Simulation summary

[GLLB-SC] SnCl3Br (Pmn21): calculated minimum direct energy gap = 5.243 eV